Calculated properties

HSE06 + spin-orbit coupling predicts that La3RuI3 [P21/m] has an intrinsic carrier concentration n_i at T = 300 K of 6e+18 cm^-3, an intrinsic carrier concentration n_i at T = 600 K of 5.9e+19 cm^-3 and an intrinsic carrier concentration n_i at T = 900 K of 1.6e+20 cm^-3. HSE06 + spin-orbit coupling gives holes in Ba3AsN [C2/m] a Seebeck coefficient at 900 K and a carrier concentration of 1e+18 cm⁻³ of 576 uV/K, a Seebeck coefficient at 900 K and a carrier concentration of 1e+19 cm⁻³ of 382 uV/K, a Seebeck coefficient at 900 K and a carrier concentration of 1e+20 cm⁻³ of 216 uV/K and a Seebeck coefficient at 900 K and a carrier concentration of 1e+21 cm⁻³ of 125 uV/K. r²SCAN predicts that KTeOF3 [P42/n] has a static k value of 8.7. r²SCAN predicts that Sr4Hf3O10 [Cmce] (remark: has imaginary modes; without LO-TO splitting) has a top zone-centre optical mode of 824 cm^-1.